Calculated properties

With transition-state theory on ωB97M-V//PBE0-D3(BJ), we obtain for the gas-phase reaction Zn(NMe2)2 + H2O → Zn(NMe2)(OH) + HNMe2 (remark: not checked against measurements; the reactants first form a complex; the barrier from the reactants' complex may be much higher) a log10 of the rate per molecule in s⁻¹ under 100 Pa of the co-reactant (200 °C) of 5.3, a log10 of the rate per molecule in s⁻¹ under 100 Pa of the co-reactant (300 °C) of 4.9 and a log10 of the rate per molecule in s⁻¹ under 100 Pa of the co-reactant (400 °C) of 4.6.
Calculations on the gas-phase reaction VCl4 + H2O → VCl3(OH) + HCl with transition-state theory on ωB97M-V//PBE0-D3(BJ) (remark: not checked against measurements; the barrier from the reactants' complex may be much higher) yield a log10 of the rate per molecule in s⁻¹ under 100 Pa of the co-reactant (200 °C) of -1.5, a log10 of the rate per molecule in s⁻¹ under 100 Pa of the co-reactant (300 °C) of -0.7 and a log10 of the rate per molecule in s⁻¹ under 100 Pa of the co-reactant (400 °C) of -0.1.
With transition-state theory on ωB97M-V//PBE0-D3(BJ), we obtain for the gas-phase reaction Li(dmap) + H2O → Li(OH) + Hdmap (dmap: 1-dimethylamino-2-propoxo) (remark: not checked against measurements; the saddle lies below the separated products; the reactants first form a complex; the barrier from the reactants' complex may be much higher) a log10 of the rate per molecule in s⁻¹ under 100 Pa of the co-reactant (200 °C) of 3.0, a log10 of the rate per molecule in s⁻¹ under 100 Pa of the co-reactant (300 °C) of 3.7 and a log10 of the rate per molecule in s⁻¹ under 100 Pa of the co-reactant (400 °C) of 4.2.
Calculations on the gas-phase reaction NiCp2 + HF → NiCpF + CpH with transition-state theory on ωB97M-V//PBE0-D3(BJ) (remark: not checked against measurements; unsure, as CCSD(T) disagrees; the barrier from the reactants' complex may be much higher) yield a log10 of the rate per molecule in s⁻¹ under 100 Pa of the co-reactant (200 °C) of -3.4, a log10 of the rate per molecule in s⁻¹ under 100 Pa of the co-reactant (300 °C) of -2.1 and a log10 of the rate per molecule in s⁻¹ under 100 Pa of the co-reactant (400 °C) of -1.2.
Calculations on the gas-phase reaction SiMe2(OMe)2 + HF → SiMe2F(OMe) + MeOH with transition-state theory on PBE0-D3(BJ) (remark: not checked against measurements; the barrier from the reactants' complex may be much higher) yield a log10 of the rate per molecule in s⁻¹ under 100 Pa of the co-reactant (200 °C) of -3.8, a log10 of the rate per molecule in s⁻¹ under 100 Pa of the co-reactant (300 °C) of -2.7 and a log10 of the rate per molecule in s⁻¹ under 100 Pa of the co-reactant (400 °C) of -1.9.
Calculations on the gas-phase reaction ZrCp(NMe2)3 + HF → ZrCpF(NMe2)2 + HNMe2 with transition-state theory on ωB97M-V//PBE0-D3(BJ) (remark: not checked against measurements; the reactants first form a complex; the barrier from the reactants' complex may be much higher) yield a log10 of the rate per molecule in s⁻¹ under 100 Pa of the co-reactant (300 °C) of 6.5 and a log10 of the rate per molecule in s⁻¹ under 100 Pa of the co-reactant (400 °C) of 5.9.
Calculations on the gas-phase reaction CoCp(C2H4)2 + NH3 → Co(NH2)(C2H4)2 + CpH with transition-state theory on ωB97M-V (remark: not checked against measurements; spin-contaminated; the products need a change of spin; the barrier from the reactants' complex may be much higher) yield a log10 of the rate per molecule in s⁻¹ under 100 Pa of the co-reactant (200 °C) of -17.1, a log10 of the rate per molecule in s⁻¹ under 100 Pa of the co-reactant (300 °C) of -13.4 and a log10 of the rate per molecule in s⁻¹ under 100 Pa of the co-reactant (400 °C) of -10.9.
With transition-state theory on ωB97M(2)//PBE0-D3(BJ), we obtain for the gas-phase reaction Co(MeCp)2 + HF → Co(MeCp)F + MeCpH (remark: not checked against measurements; the saddle lies below the separated products; far from the other functionals; a ground state's spin is unsure; the products need a change of spin; the barrier from the reactants' complex may be much higher) a log10 of the rate per molecule in s⁻¹ under 100 Pa of the co-reactant (200 °C) of -12.7, a log10 of the rate per molecule in s⁻¹ under 100 Pa of the co-reactant (300 °C) of -9.9 and a log10 of the rate per molecule in s⁻¹ under 100 Pa of the co-reactant (400 °C) of -8.0.
Calculations on the gas-phase reaction ZrBr4 + H2S → ZrBr3(SH) + HBr with transition-state theory on r²SCAN-D4//PBE0-D3(BJ) (remark: not checked against measurements; the saddle lies below the separated products; the barrier from the reactants' complex may be much higher) yield a log10 of the rate per molecule in s⁻¹ under 100 Pa of the co-reactant (200 °C) of -2.9, a log10 of the rate per molecule in s⁻¹ under 100 Pa of the co-reactant (300 °C) of -1.8 and a log10 of the rate per molecule in s⁻¹ under 100 Pa of the co-reactant (400 °C) of -1.0.
With transition-state theory on ωB97M(2)//PBE0-D3(BJ), we obtain for the gas-phase reaction As(OtBu)3 + NH3 → As(NH2)(OtBu)2 + tBuOH (remark: not checked against measurements; the barrier from the reactants' complex may be much higher) a log10 of the rate per molecule in s⁻¹ under 100 Pa of the co-reactant (200 °C) of -15.9, a log10 of the rate per molecule in s⁻¹ under 100 Pa of the co-reactant (300 °C) of -12.8 and a log10 of the rate per molecule in s⁻¹ under 100 Pa of the co-reactant (400 °C) of -10.5.
Calculations on the gas-phase reaction SbBr3 + H2O → SbBr2(OH) + HBr with transition-state theory on r²SCAN-D4//PBE0-D3(BJ) (remark: not checked against measurements; the saddle lies below the separated products; the barrier from the reactants' complex may be much higher) yield a log10 of the rate per molecule in s⁻¹ under 100 Pa of the co-reactant (200 °C) of -1.2, a log10 of the rate per molecule in s⁻¹ under 100 Pa of the co-reactant (300 °C) of -0.5 and a log10 of the rate per molecule in s⁻¹ under 100 Pa of the co-reactant (400 °C) of 0.0.
With transition-state theory on ωB97M(2)//PBE0-D3(BJ), we obtain for the gas-phase reaction SbH3 + HF → SbH2F + H2 (remark: not checked against measurements; the barrier from the reactants' complex may be much higher) a log10 of the rate per molecule in s⁻¹ under 100 Pa of the co-reactant (200 °C) of -12.7, a log10 of the rate per molecule in s⁻¹ under 100 Pa of the co-reactant (300 °C) of -9.8 and a log10 of the rate per molecule in s⁻¹ under 100 Pa of the co-reactant (400 °C) of -7.7.
With transition-state theory on r²SCAN-D4//PBE0-D3(BJ), we obtain for the gas-phase reaction Pd(Me-amd)2 + H2O → Pd(OH)(Me-amd) + HMe-amd (Me-amd: N,N'-dimethylacetamidinato) (remark: not checked against measurements; the saddle lies below the separated products; the barrier from the reactants' complex may be much higher) a log10 of the rate per molecule in s⁻¹ under 100 Pa of the co-reactant (200 °C) of -4.7, a log10 of the rate per molecule in s⁻¹ under 100 Pa of the co-reactant (300 °C) of -2.1 and a log10 of the rate per molecule in s⁻¹ under 100 Pa of the co-reactant (400 °C) of -0.3.
Calculations on the gas-phase reaction InEt2(hmds) + H2O → InEt(hmds)(OH) + C2H6 (hmds: bis(trimethylsilyl)amido) with transition-state theory on CCSD(T)//PBE0-D3(BJ) (remark: not checked against measurements; the barrier from the reactants' complex may be much higher) yield a log10 of the rate per molecule in s⁻¹ under 100 Pa of the co-reactant (200 °C) of -4.9, a log10 of the rate per molecule in s⁻¹ under 100 Pa of the co-reactant (300 °C) of -3.7 and a log10 of the rate per molecule in s⁻¹ under 100 Pa of the co-reactant (400 °C) of -2.8.
Calculations on the gas-phase reaction B(NEt2)3 + NH3 → B(NH2)(NEt2)2 + HNEt2 with transition-state theory on r²SCAN-D4//PBE0-D3(BJ) (remark: not checked against measurements; the barrier from the reactants' complex may be much higher) yield a log10 of the rate per molecule in s⁻¹ under 100 Pa of the co-reactant (200 °C) of -10.6, a log10 of the rate per molecule in s⁻¹ under 100 Pa of the co-reactant (300 °C) of -8.3 and a log10 of the rate per molecule in s⁻¹ under 100 Pa of the co-reactant (400 °C) of -6.6.
Calculations on the gas-phase reaction Si(NCO)4 + H2O → Si(NCO)3(OH) + HNCO with transition-state theory on CCSD(T)//PBE0-D3(BJ) (remark: not checked against measurements; the barrier from the reactants' complex may be much higher) yield a log10 of the rate per molecule in s⁻¹ under 100 Pa of the co-reactant (200 °C) of -10.1, a log10 of the rate per molecule in s⁻¹ under 100 Pa of the co-reactant (300 °C) of -8.0 and a log10 of the rate per molecule in s⁻¹ under 100 Pa of the co-reactant (400 °C) of -6.4.
With transition-state theory on r²SCAN-D4//PBE0-D3(BJ), we obtain for the gas-phase reaction Mo(MeCp)(CO)2(NO) + NH3 → Mo(NH2)(CO)2(NO) + MeCpH (remark: not checked against measurements; the saddle lies below the separated products; the barrier from the reactants' complex may be much higher) a log10 of the rate per molecule in s⁻¹ under 100 Pa of the co-reactant (200 °C) of -12.2, a log10 of the rate per molecule in s⁻¹ under 100 Pa of the co-reactant (300 °C) of -9.7 and a log10 of the rate per molecule in s⁻¹ under 100 Pa of the co-reactant (400 °C) of -7.9.
Calculations on the gas-phase reaction Te(SiMe3)2 + NH3 → Te(SiMe3)(NH2) + SiHMe3 with transition-state theory on ωB97M-V//PBE0-D3(BJ) (remark: not checked against measurements; the barrier from the reactants' complex may be much higher) yield a log10 of the rate per molecule in s⁻¹ under 100 Pa of the co-reactant (200 °C) of -32.1, a log10 of the rate per molecule in s⁻¹ under 100 Pa of the co-reactant (300 °C) of -25.9 and a log10 of the rate per molecule in s⁻¹ under 100 Pa of the co-reactant (400 °C) of -21.6.
Calculations on the gas-phase reaction MoCpMe(CO)3 + H2 → MoHMe(CO)3 + CpH with transition-state theory on PBE0-D3(BJ) (remark: not checked against measurements; the saddle lies below the separated products; oxidative addition wasn't searched) yield a log10 of the rate per molecule in s⁻¹ under 100 Pa of the co-reactant (200 °C) of -20.9, a log10 of the rate per molecule in s⁻¹ under 100 Pa of the co-reactant (300 °C) of -16.5 and a log10 of the rate per molecule in s⁻¹ under 100 Pa of the co-reactant (400 °C) of -13.3.
With transition-state theory on ωB97M(2)//PBE0-D3(BJ), we obtain for the gas-phase reaction MoOCl3 + NH3 → MoOCl2(NH2) + HCl (remark: not checked against measurements; the saddle lies below the separated products; the barrier from the reactants' complex may be much higher) a log10 of the rate per molecule in s⁻¹ under 100 Pa of the co-reactant (200 °C) of -2.0, a log10 of the rate per molecule in s⁻¹ under 100 Pa of the co-reactant (300 °C) of -1.2 and a log10 of the rate per molecule in s⁻¹ under 100 Pa of the co-reactant (400 °C) of -0.6.
With transition-state theory on ωB97M-V//PBE0-D3(BJ), we obtain for the gas-phase reaction TiCp(NMe2)3 + HF → TiF(NMe2)3 + CpH (remark: not checked against measurements; the barrier from the reactants' complex may be much higher) a log10 of the rate per molecule in s⁻¹ under 100 Pa of the co-reactant (200 °C) of -2.8, a log10 of the rate per molecule in s⁻¹ under 100 Pa of the co-reactant (300 °C) of -1.9 and a log10 of the rate per molecule in s⁻¹ under 100 Pa of the co-reactant (400 °C) of -1.2.
With transition-state theory on PBE0-D3(BJ), we obtain for the gas-phase reaction LiCp + H2O → Li(OH) + CpH (remark: not checked against measurements; the saddle lies below the separated products; the barrier from the reactants' complex may be much higher) a log10 of the rate per molecule in s⁻¹ under 100 Pa of the co-reactant (200 °C) of -2.1, a log10 of the rate per molecule in s⁻¹ under 100 Pa of the co-reactant (300 °C) of -0.4 and a log10 of the rate per molecule in s⁻¹ under 100 Pa of the co-reactant (400 °C) of 0.9.
With transition-state theory on ωB97M(2)//PBE0-D3(BJ), we obtain for the gas-phase reaction MoCl5 + HF → MoFCl4 + HCl (remark: not checked against measurements; the barrier from the reactants' complex may be much higher) a log10 of the rate per molecule in s⁻¹ under 100 Pa of the co-reactant (200 °C) of 0.4, a log10 of the rate per molecule in s⁻¹ under 100 Pa of the co-reactant (300 °C) of 0.9 and a log10 of the rate per molecule in s⁻¹ under 100 Pa of the co-reactant (400 °C) of 1.2.
With transition-state theory on r²SCAN-D4//PBE0-D3(BJ), we obtain for the gas-phase reaction SiHMe(OEt)2 + HF → SiHMeF(OEt) + EtOH (remark: not checked against measurements; the barrier from the reactants' complex may be much higher) a log10 of the rate per molecule in s⁻¹ under 100 Pa of the co-reactant (200 °C) of -2.1, a log10 of the rate per molecule in s⁻¹ under 100 Pa of the co-reactant (300 °C) of -1.4 and a log10 of the rate per molecule in s⁻¹ under 100 Pa of the co-reactant (400 °C) of -0.9.
Calculations on the gas-phase reaction Rh(thd)(C2H4)2 + H2 → RhH(C2H4)2 + Hthd (thd: 2,2,6,6-tetramethyl-3,5-heptanedionato) with transition-state theory on ωB97M(2)//PBE0-D3(BJ) (remark: not checked against measurements; the saddle lies below the separated products; oxidative addition wasn't searched) yield a log10 of the rate per molecule in s⁻¹ under 100 Pa of the co-reactant (200 °C) of -9.4, a log10 of the rate per molecule in s⁻¹ under 100 Pa of the co-reactant (300 °C) of -6.9 and a log10 of the rate per molecule in s⁻¹ under 100 Pa of the co-reactant (400 °C) of -5.2.
With transition-state theory on r²SCAN-D4//PBE0-D3(BJ), we obtain for the gas-phase reaction Ta(NEtMe)5 + H2O → Ta(NEtMe)4(OH) + HNEtMe (remark: not checked against measurements; the reactants first form a complex; the barrier from the reactants' complex may be much higher) a log10 of the rate per molecule in s⁻¹ under 100 Pa of the co-reactant (200 °C) of 3.0, a log10 of the rate per molecule in s⁻¹ under 100 Pa of the co-reactant (300 °C) of 2.8 and a log10 of the rate per molecule in s⁻¹ under 100 Pa of the co-reactant (400 °C) of 2.7.
Calculations on the gas-phase reaction NbF5 + SiH4 → NbHF4 + SiH3F with transition-state theory on r²SCAN-D4//PBE0-D3(BJ) (remark: not checked against measurements) yield a log10 of the rate per molecule in s⁻¹ under 100 Pa of the co-reactant (200 °C) of -5.0, a log10 of the rate per molecule in s⁻¹ under 100 Pa of the co-reactant (300 °C) of -3.6 and a log10 of the rate per molecule in s⁻¹ under 100 Pa of the co-reactant (400 °C) of -2.6.
With transition-state theory on r²SCAN-D4//PBE0-D3(BJ), we obtain for the gas-phase reaction Ga(iPr)3 + H2O → Ga(iPr)2(OH) + C3H8 (remark: not checked against measurements; the barrier from the reactants' complex may be much higher) a log10 of the rate per molecule in s⁻¹ under 100 Pa of the co-reactant (200 °C) of -0.1, a log10 of the rate per molecule in s⁻¹ under 100 Pa of the co-reactant (300 °C) of 0.3 and a log10 of the rate per molecule in s⁻¹ under 100 Pa of the co-reactant (400 °C) of 0.7.
Calculations on the gas-phase reaction NiCp2 + H2 → NiCpH + CpH with transition-state theory on ωB97M(2)//PBE0-D3(BJ) (remark: not checked against measurements; oxidative addition wasn't searched) yield a log10 of the rate per molecule in s⁻¹ under 100 Pa of the co-reactant (200 °C) of -15.9, a log10 of the rate per molecule in s⁻¹ under 100 Pa of the co-reactant (300 °C) of -12.2 and a log10 of the rate per molecule in s⁻¹ under 100 Pa of the co-reactant (400 °C) of -9.7.
Calculations on the gas-phase reaction HfBr4 + H2S → HfBr3(SH) + HBr with transition-state theory on ωB97M(2)//PBE0-D3(BJ) (remark: not checked against measurements; the barrier from the reactants' complex may be much higher) yield a log10 of the rate per molecule in s⁻¹ under 100 Pa of the co-reactant (200 °C) of -5.1, a log10 of the rate per molecule in s⁻¹ under 100 Pa of the co-reactant (300 °C) of -3.6 and a log10 of the rate per molecule in s⁻¹ under 100 Pa of the co-reactant (400 °C) of -2.6.
With transition-state theory on ωB97M(2)//PBE0-D3(BJ), we obtain for the gas-phase reaction WOCl4 + NH3 → WOCl3(NH2) + HCl (remark: not checked against measurements; the barrier from the reactants' complex may be much higher) a log10 of the rate per molecule in s⁻¹ under 100 Pa of the co-reactant (200 °C) of -3.7, a log10 of the rate per molecule in s⁻¹ under 100 Pa of the co-reactant (300 °C) of -2.5 and a log10 of the rate per molecule in s⁻¹ under 100 Pa of the co-reactant (400 °C) of -1.7.
With transition-state theory on r²SCAN-D4//PBE0-D3(BJ), we obtain for the gas-phase reaction NiF2 + H2 → NiHF + HF (remark: not checked against measurements; the saddle lies below the separated products; oxidative addition wasn't searched) a log10 of the rate per molecule in s⁻¹ under 100 Pa of the co-reactant (200 °C) of -2.4, a log10 of the rate per molecule in s⁻¹ under 100 Pa of the co-reactant (300 °C) of -1.1 and a log10 of the rate per molecule in s⁻¹ under 100 Pa of the co-reactant (400 °C) of -0.2.